DFT results

r2SCAN run on HoMn2Al2C [P4/mmm, tetragonal] (remark: 4f moments left out) finished: magnetic moment = 0.00 μB/atom
r2SCAN+U run on Li2CaUF8 [I-4] (remark: the magnetic order is undecided) finished: magnetic moment = 0.17 μB/atom
r2SCAN+rVV10 run on Ti4CrBi2 [I4/mcm, tetragonal] (remark: the magnetic order is undecided) finished: magnetic moment = 0.03 μB/atom
r2SCAN+U run on Rb6Mn3Cl14 [P3] (remark: the magnetic order is undecided) finished: magnetic moment = 0.57 μB/atom
PBE0 run on PtAlO4 [I41md, tetragonal] finished: magnetic moment = 0.17 μB/atom
r2SCAN run on Ga4GeSb2Se [I-4, tetragonal] finished: magnetic moment = 0.00 μB/atom
r2SCAN run on SrAu4Zn6 [P-6m2, hexagonal] finished: magnetic moment = 0.00 μB/atom
r2SCAN run on NaCl-type ThAs finished: magnetic moment = 0.00 μB/atom